Within LAK on r2SCAN geometries, an O atom (bonded to 1 In and 2 Ga at 1.86 to 2.12 Å) in amorphous In-Ga-Zn oxide (In:Ga:Zn = 2:3:1) (defect-free, quenched sample 8) (remark: such values missed their lab check; a learned potential made the glass) is found to have a quadrupole coupling C_Q of ¹⁷O of 5.45 MHz.
Within r2SCAN on HSE06 geometries, the F$_\text{O}$–H$_\text{i}$ pair in HfO$_{2}$ [Pca2$_{1}$] (S = 1/2 center of charge -1 and roughly C1 symmetry, on the O site coordinated by 3 Hf at 2.10 Å on average) (remark: this charge is never the stable one; the electron may be partly the host's own) is found to have a net spin on all the F atoms of 0.04 electrons, a net spin on all the H atoms of 0.08 electrons, a net spin on all the Hf atoms of 0.59 electrons and a net spin on all the O atoms of 0.29 electrons.
Within r2SCAN ΔSCF on r2SCAN+rVV10 geometries, a C atom (bonded to H and 2 C, and to W of the surface; C-C 1.49 to 1.50 Å, C-surface W 2.36 Å) of intact adsorbed RuCp2 on bare W(110) (coverage 0.88 per nm²) (remark: its lab check passed, but had no case like this; partly dissociated, with a bond stretched by over 18%) is found to have a core-level C 1s binding energy (from the Fermi level, calibrated to one measured line) of 284.27 eV.
Within HSE06, Sn on Y's site in cubic Y2O3 [Ia-3] (charge -2, spin 1/2, on the Y site with 6 O at a mean 2.28 Å, about C3 symmetry, nucleus: Y with 6 O at 2.21 to 2.36 Å, 3.56 Å from the atom with the most spin, mean of 3 alike) (remark: this charge is never the stable one; the isotropic part lacks core polarization) is found to have a principal ⁸⁹Y hyperfine value (smallest in size) of -3.63 MHz, a principal ⁸⁹Y hyperfine value (middle in size) of -4.03 MHz and a principal ⁸⁹Y hyperfine value (largest in size) of -8.33 MHz.
Within PBEsol on r2SCAN+rVV10 geometries, a free-standing (100) film of 6 cation layers cut from polar orthorhombic (Pca21) ZrO2 (polar axis c, with 3 H2O taken up on each face per 26 Å² cell) (remark: the same calculation in r2SCAN+rVV10 missed its lab check; the bare film is only metastable) is found to have an energy change from the bare film (per H2O taken up, negative if favorable) of -1.074 eV.
Within RPBE, Br$_\text{i}$ migration in Co [Fm$\bar{3}$m] (ferromagnetic, on the way Br takes a site of Co and pushes that atom out, at the highest saddle for diffusion in three dimensions, Br next to 12 Co, host Co displaced off the lattice sites) (remark: rough, from a coarse k-mesh) is found to have a relaxation volume of 28.1 Å³.
Within r2SCAN, an O atom (bonded to 3 Ga; 3.90 Å from the defect) at interstitial H (charge +1; as a hydroxyl; nearest metals Ga at 2.4 Å, Ga at 2.4 Å, Ga at 2.6 Å, Ga at 2.7 Å and Ga at 3.4 Å) in non-crystalline Ga$_{2}$O$_{3}$ (remark: such values missed their lab check; a learned potential made the glass) is found to have a quadrupole coupling C_Q of ¹⁷O of 5.47 MHz and a field-gradient asymmetry η of 0.46.
Within LAK on r2SCAN geometries, an O atom (bonded to 2 In and 2 Ga at 1.87 to 2.47 Å) in amorphous In-Ga mixed oxide with a molar In-to-Ga ratio of 1:1 (quenched, defect-free, sample ID 8) (remark: such values missed their lab check; a learned potential made the glass) is found to have a quadrupole coupling C_Q of ¹⁷O of -3.38 MHz.
Within HSE06, the Ge$_\text{Si}$–Cu$_\text{i}$ pair in α-quartz SiO$_{2}$ (charge 0, spin 1/2, about C1 symmetry, nucleus: O with 1 Si at 1.60 Å and 1 Ge at 1.76 Å, 3.75 Å from the atom with the most spin) (remark: this charge is never the stable one) is found to have a principal ¹⁷O hyperfine value (smallest in size) of -15.2 MHz, a principal ¹⁷O hyperfine value (middle in size) of -15.4 MHz, a principal ¹⁷O hyperfine value (largest in size) of -26.3 MHz and a core-polarization part of the isotropic ¹⁷O hyperfine coupling of 2.33 MHz.
The band of the bend of OH bonded to Ga (the lower in wavenumber of 2 such; one mode per cell) at the reacting site after the step O-H* + AlMe3 → O-AlMe2* + CH4 on a-InGaZnO$_{4}$ (6.9 OH/nm²) (1.2 nm² surface cell) was studied in PBEsol (remark: not checked against measurements; one small patch, and a learned potential made the glass; the product may have lower forms), where its infrared intensity (per cell, field normal to the surface) equals 22 km/mol.
Within r2SCAN, (V_N + O) near the interface of polar-oriented Al$_{0.25}$Ga$_{0.75}$N with overlying Si$_{3}$N$_{4}$ (site in Al$_{0.25}$Ga$_{0.75}$N, distance to interface 1 = 1.4 Å, Al$_{0.25}$Ga$_{0.75}$N(0001) metal face next to Si$_{3}$N$_{4}$) (remark: one site in one model; not checked against measurements) is found to have a passivation reaction energy (negative if exothermic) exchanging atoms with O2 molecules (Fermi level at mid-gap of Al0.25Ga0.75N) of -5.28 eV and a passivation reaction energy (negative if exothermic) from H2O, releasing H2 (Fermi level at mid-gap of Al0.25Ga0.75N) of -2.80 eV.
Within RPBE//rev-vdW-DF2, the formation of RuF4* and AlF* from RuF5* and Al* on the Al/Ru-terminated RuAl (110) facet (remark: the top lies below the separated reactants or products) is found to have an activation barrier from the separately adsorbed reactants of -0.03 eV.